formula	symmetry	case	theory	result
rhombohedral Sb₂Se₂S	R3̄m, #166	Pb replacing Sb	the study of a defect (r²SCAN+rVV10, against HSE06's band edges)	defect formation energy (DFE) with EF at the center of the band gap, under defect-favoring growth conditions -0.10 eV
cubic Ag₃Ge₅P₆	I4̄3m, #217	C interstitial	the study of a defect (r²SCAN, against HSE06's band edges)	defect formation energy (DFE) with EF at the center of the band gap, under defect-favoring growth conditions 3.72 eV; interstitial E_f at EF = Eg/2 (elemental chemical potential) 3.72 eV
tetragonal Sr₃Ga₂O₆	I4/mmm, #139	Mn replacing Ga	the study of a defect (r²SCAN, against HSE06's band edges)	defect formation energy (DFE) with EF at the center of the band gap, under defect-favoring growth conditions -0.26 eV
tetragonal BiGa₂S₄	P4/nnc, #126	Cr replacing Bi	the study of a defect (r²SCAN, against HSE06's band edges)	defect formation energy (DFE) with EF at the center of the band gap, under defect-favoring growth conditions 1.17 eV
DyNbO4	I41/a	interstitial Li	the study of a defect (r²SCAN, against HSE06's band edges)	defect formation energy (DFE) with EF at the center of the band gap, under defect-favoring growth conditions -0.15 eV; interstitial E_f at EF = Eg/2 (elemental chemical potential) -1.47 eV
cubic In₃AlAs₄	P4̄3m, #215	Cr replacing In	the study of a defect (r²SCAN+rVV10, against HSE06's band edges)	defect formation energy (DFE) with EF at the center of the band gap, under defect-favoring growth conditions 1.46 eV
Bi2Ge3O9	P63/m	Mg on Bi's site	the study of a defect (r²SCAN, against HSE06's band edges, with one trapped carrier's self-interaction removed)	defect formation energy (DFE) with EF at the center of the band gap, under defect-favoring growth conditions 1.36 eV; E_form (lowest-energy defect site, midgap EF, growth conditions favouring the defect) 1.36 eV
monoclinic BeSnAsP	Cc, #9	Ge replacing As	the study of a defect (r²SCAN, against HSE06's band edges)	defect formation energy (DFE) with EF at the center of the band gap, under defect-favoring growth conditions 0.92 eV